{"compound": "monoclinic HgZn3Te2S2", "space_group": "Cm, #8", "method": "PET-OMAD-S (machine-learned potential)", "vt (polycrystal) [km s⁻¹]": 1.954, "elastic Debye temperature θD [K]": 223.2}